First-principles data

r2SCAN+SOC run on Ta3W2CN4 (P3m1) finished: formation energy per atom = -0.82 eV atom⁻¹